{"compound": "Pd4GeSe8", "space_group": "No. 166", "system": "neutral interstitial hydrogen, 26-atom cell, from the pure elements", "method": "DFT (r2SCAN)", "defect formation energy [eV]": 0.36}
{"compound": "FrRbSb3", "space_group": "Fmmm", "system": "neutral Rb vacancy, 30-atom cell, from the pure elements", "method": "PET-MAD-S 1.6 (machine-learned potential)", "defect formation energy [eV]": 2.28}
{"compound": "ZnAu9Mg2", "space_group": "No. 123", "system": "neutral interstitial boron, 24-atom cell, from the pure elements", "method": "PET-MAD-S 1.6 (machine-learned potential)", "defect formation energy [eV]": 1.62}
{"compound": "Ga9Sr5", "space_group": "No. 12", "system": "neutral strontium vacancy (18-fold site), 42-atom cell, Sr-rich", "method": "DFT (r2SCAN)", "defect formation energy [eV]": 1.27}
{"compound": "ordered Ge1.5Si1.5N4", "space_group": "No. 143", "system": "neutral germanium vacancy (site 1 of 2), 28-atom cell, from the pure elements", "method": "DFT (r2SCAN)", "defect formation energy [eV]": 9.32}
{"compound": "AlY3O6", "space_group": "No. 148", "system": "neutral interstitial lithium, 40-atom cell, from the pure elements", "method": "MACE-MPA-0+D3(BJ) (machine-learned potential)", "defect formation energy [eV]": -0.60}
{"compound": "AlPSe3", "space_group": "No. 12", "system": "neutral antisite selenium on the phosphorus sublattice, 30-atom cell, from the pure elements", "method": "DFT-LDA", "remark": "doubtful: it includes the strain energy of another functional's geometry", "defect formation energy [eV]": 0.71}
{"compound": "TaTi2C2Si", "space_group": "P-3m1", "system": "neutral B interstitial, 48-atom cell, from the pure elements", "method": "r²SCAN+SOC", "remark": "doubtful: it includes the strain energy of another functional's geometry", "defect formation energy [eV]": 0.93}
{"compound": "Pd14MnW", "space_group": "No. 123", "system": "neutral antisite manganese on the palladium sublattice (site 1 of 5), 32-atom cell, from the pure elements", "method": "hybrid DFT (HSE06)", "remark": "doubtful: it includes the strain energy of another functional's geometry", "defect formation energy [eV]": -1.92}
{"compound": "LuFe4Al8", "space_group": "I4/mmm", "system": "neutral Al-on-Fe antisite, 26-atom cell, from the pure elements", "method": "r²SCAN+rVV10", "defect formation energy [eV]": 0.70}
{"compound": "VSrNaF6", "space_group": "No. 149", "system": "neutral interstitial strontium, 27-atom cell, from the pure elements", "method": "r²SCAN+D3(BJ)-ATM", "defect formation energy [eV]": -2.20}
{"compound": "Nb5MoC3N3", "space_group": "P3m1", "system": "neutral N vacancy (site 1 of 3), 48-atom cell, from the pure elements", "method": "hybrid DFT (HSE06)", "remark": "doubtful: it includes the strain energy of another functional's geometry", "defect formation energy [eV]": 2.25}
{"compound": "AgMgKSe2", "space_group": "No. 67", "system": "neutral antisite potassium on the silver sublattice, 30-atom cell, from the pure elements", "method": "rSCAN", "remark": "doubtful: it includes the strain energy of another functional's geometry", "defect formation energy [eV]": -1.15}
{"compound": "CdHgSe2", "space_group": "I-42d", "system": "neutral Hg vacancy, 32-atom cell, from the pure elements", "method": "r²SCAN+SOC", "remark": "doubtful: it includes the strain energy of another functional's geometry", "defect formation energy [eV]": 2.50}
{"compound": "CuAgIrY3Mg3", "space_group": "No. 143", "system": "neutral antisite silver on the magnesium sublattice, 27-atom cell, from the pure elements", "method": "DFT (r2SCAN)", "defect formation energy [eV]": 0.00}
{"compound": "WNbS4", "space_group": "No. 1", "system": "neutral interstitial hydrogen, 36-atom cell, from the pure elements", "method": "rVV10", "defect formation energy [eV]": -0.05}